{"formula": "Al₃NiPt₂Zr₂Hf", "sg": "Imm2, orthorhombic", "xc": "SevenNet-l3i5 (machine-learned potential)", "Debye temperature derived from elastic moduli [K]": 199.9}
{"formula": "In2BP2As", "sg": "Cm", "xc": "PET-MAD-S 1.6 (machine-learned potential)", "Debye temperature derived from elastic moduli [K]": 352.7}
{"formula": "AlCd₂AgTe₄", "sg": "I4̄2m, tetragonal", "xc": "PBEsol", "Debye temperature derived from elastic moduli [K]": 175.2}
{"formula": "Pt₃V₂", "sg": "Cmcm, orthorhombic", "case": "on the lattice of V2Ni3", "xc": "PBEsol", "Debye temperature derived from elastic moduli [K]": 526.1}
{"formula": "ZnLaCa", "sg": "I4mm, tetragonal", "xc": "vdW-DF-cx", "Debye temperature derived from elastic moduli [K]": 243.3}
{"formula": "Al₃Ga₃N₅P", "sg": "Pmm2, orthorhombic", "xc": "SevenNet-0 (machine-learned potential)", "Debye temperature derived from elastic moduli [K]": 569.6}
{"formula": "AuNi₃Nb₈", "sg": "C2/m, monoclinic", "xc": "PBEsol", "Debye temperature derived from elastic moduli [K]": 361.1}
{"formula": "AlCuMg₂Te₄", "sg": "I4̄2m, tetragonal", "xc": "PBEsol", "Debye temperature derived from elastic moduli [K]": 203.9}
{"formula": "GaCuMgTe₃", "sg": "Cm, monoclinic", "case": "on the lattice of MgCuInTe3", "xc": "r2SCAN", "Debye temperature derived from elastic moduli [K]": 214.2}
{"formula": "NiCs₂F₅", "sg": "P4/mmm, tetragonal", "xc": "PBEsol", "Debye temperature derived from elastic moduli [K]": 223.1}
{"formula": "SnNbTiHf", "sg": "P4mm, tetragonal", "xc": "PBEsol", "Debye temperature derived from elastic moduli [K]": 296.8}
{"formula": "Mg₄Na₂Cs₂Sb₃As", "sg": "I4mm, tetragonal", "xc": "HISS", "Debye temperature derived from elastic moduli [K]": 169.1}
{"formula": "TiNb3P4", "sg": "Pmm2", "xc": "PBEsol", "Debye temperature derived from elastic moduli [K]": 529.1}
{"formula": "AlPd₄La", "sg": "Cmmm, orthorhombic", "xc": "PBEsol", "Debye temperature derived from elastic moduli [K]": 296.6}
{"formula": "MgLi₂SiS₂Te₂", "sg": "C2, monoclinic", "xc": "r2SCAN", "Debye temperature derived from elastic moduli [K]": 255.8}
{"formula": "Zn₃MgSTe₃", "sg": "R3m, rhombohedral", "xc": "PBEsol", "Debye temperature derived from elastic moduli [K]": 220.9}
{"formula": "ZnY2GeN4", "sg": "I-42m", "xc": "LDA", "Debye temperature derived from elastic moduli [K]": 313.7}
{"formula": "Si₄CGe₃", "sg": "P3m1, trigonal", "xc": "PBEsol", "Debye temperature derived from elastic moduli [K]": 454.8}
{"formula": "PbSiTeO₆", "sg": "P6̄c2, hexagonal", "xc": "PBEsol", "Debye temperature derived from elastic moduli [K]": 399.3}
{"formula": "dhcp Pd", "sg": "P63/mmc", "xc": "PBEsol", "Debye temperature derived from elastic moduli [K]": 276.5, "measured": "Pd (fcc, Fm-3m): Debye temperature 275 K (298 K, calorimetric)"}
{"formula": "MgCd3S2Se2", "sg": "R3m", "xc": "r2SCAN", "Debye temperature derived from elastic moduli [K]": 215.3}
{"formula": "CaSr₄O₅", "sg": "I4/m, tetragonal", "xc": "PBEsol", "Debye temperature derived from elastic moduli [K]": 469.9}
{"formula": "VTaNb₂Ge₂", "sg": "Immm, orthorhombic", "xc": "HSE06", "Debye temperature derived from elastic moduli [K]": 381.9}
{"formula": "Ru₂SiGe", "sg": "P2₁, monoclinic", "xc": "r2SCAN", "Debye temperature derived from elastic moduli [K]": 457.7}